Computed values

Tl4CaU3O12 (space group Im-3m)
functional: DFT (r2SCAN)
me*: 6.20 m_e

CsH₂PO₃ (cesium dihydrogen phosphite) (space group P2₁/c)
functional: DFT (r2SCAN)
b-axis hole effective mass: 31 m_e
hole eff. mass (21° from [101]): 36 m_e

TlPbIrO₄ (space group Imma)
functional: DFT (r2SCAN)
αs (opaque sample): 64 %
T_lum (film thickness 10 nm): 72 %
hyperbolic window width: 0.03 eV
⟨ε2^inter⟩ (800–2500 nm): 18

RbCr2RhO8 (space group C2/m)
functional: DFT (r2SCAN)
E(VB) − E(VB−1): 0.33 eV

Pd₃Cu₂Si (space group Cmmm)
functional: DFT (r2SCAN)
R at λ = 450 nm: 51 %
R at λ = 550 nm: 58 %
R at λ = 633 nm: 60 %
R at λ = 650 nm: 60 %

Rh₅Pt₃ (space group P4/mmm)
functional: DFT (r2SCAN)
total ms (with SOC): 0.87 μB per formula unit

LaMoN₃ (space group C2/c)
functional: DFT (r2SCAN)
effective hole mass along a direction tilted 8° from the normal to the b–c plane: 1.6 m_e
m* of holes at 8° from the c-axis: 3.1 m_e
b-axis hole effective mass: 5.0 m_e

Sc₃IrGa₂AlGe₂ (space group Amm2)
functional: DFT (r2SCAN)
Ga 4p orbital occupancy per atom: 2.3
EF-referenced center of mass of the occupied Ga 4p partial DOS: -4.28 eV
Al 3p orbital occupancy per atom: 2.2
EF-referenced center of mass of the occupied Al 3p partial DOS: -4.42 eV
Ge 4s orbital occupancy per atom: 1.3
EF-referenced center of mass of the occupied Ge 4s partial DOS: -9.55 eV

Ca₂RuRhSi₂ (space group P-4m2)
functional: DFT (r2SCAN)
electric field gradient Vzz at Ca: -1.04 ×10²¹ V/m²
asymmetry parameter of the electric field gradient at Ca: 0.17
Ca quadrupolar coupling magnitude: 1.03 MHz
highest nuclear quadrupole resonance frequency of calcium: 0.219 MHz
electric field gradient Vzz at Ru: 4.56 ×10²¹ V/m²
asymmetry parameter of the electric field gradient at Ru: 0.00

NaW₆CCl₁₈ (space group P1)
functional: r2SCAN+U+rVV10
effective electron mass at 20° to the a direction: 14 m_e
effective electron mass at 29° to the b* axis: 19 m_e
electron effective mass at 7° from [1−11]: 22 m_e

ScZrInAl (space group P4mm)
functional: DFT (r2SCAN)
Sc 3d contribution to N(EF) in states per eV per Sc atom: 1.08
Zr 4d contribution to N(EF) in states per eV per Zr atom: 1.06
In 5s contribution to N(EF) in states per eV per In atom: 0.013
In 5p contribution to N(EF) in states per eV per In atom: 0.26
Al 3p contribution to N(EF) in states per eV per Al atom: 0.20

Ca₂IrSi₂ (space group P4/mbm)
functional: DFT (r2SCAN)
⟨q_Bader⟩(Ca): 1.33 e
⟨q_Bader⟩(Ir): -1.53 e
⟨q_Bader⟩(Si): -0.56 e

Y2Rh2Ga (space group C2/c)
functional: DFT (r2SCAN)
formation energy from the elements: -0.92 eV per atom

MgMnGa₂ (space group P4/mmm)
functional: DFT (r2SCAN)
⟨q_Bader⟩(Mg): 1.57 e
⟨q_Bader⟩(Mn): 0.17 e
⟨q_Bader⟩(Ga): -0.87 e

BaSr₂Au₂ (space group P2₁/m)
functional: DFT (r2SCAN)
elastic stiffness C44: 13.9 GPa
elastic stiffness C55: 10.7 GPa
elastic stiffness C66: 18.7 GPa
elastic stiffness C15: -2.6 GPa
elastic stiffness C25: 1.7 GPa
elastic stiffness C35: -4.6 GPa

Sr₃RhGe₃ (space group Cmcm)
functional: DFT (r2SCAN)
real part of the relative permittivity at 633 nm: 4.1
imaginary part of the dielectric constant at a wavelength of 633 nm: 16